crystal	symmetry	system	theory	remark	result
As3Al5N7P	P3m1, trigonal	with the lattice vectors of In3Al5N7P	BEEF-vdW	-	density of states within about 0.4 eV of the Fermi level 0.144 states/eV per atom
Sr2Pt3LiBi4	P-4m2	-	mBEEF	doubtful: it includes the strain energy of another functional's geometry	energy of formation -0.71 eV per atom
Mn7Ga2O6	C2/m, monoclinic	-	PET-OMat-S (machine-learned potential)	-	bulk modulus 53 GPa
SrPbMgH6	P3m1, trigonal	-	mBJ	-	median energy of the optical transitions 5.483 eV
Pb3Ge5Se2Te6	Cm, monoclinic	+1% [100] uniaxial strain	HSE06	-	calculated band gap 0.73 eV
Cu5Au5Sn2	P2, monoclinic	-	SevenNet-l3i5 (machine-learned potential)	-	volume 16.5 Å³ per atom
ordered In0.75Ga0.25Te0.25Se0.5S0.25	Cm, monoclinic	Cm ordered phase, 0% dissimilar pairs	rev-vdW-DF2	-	energy of formation -0.45 eV per atom
ordered Ba0.5Sr0.5Cd	R3m, rhombohedral	-	SOGGA	-	energy of formation -0.20 eV per atom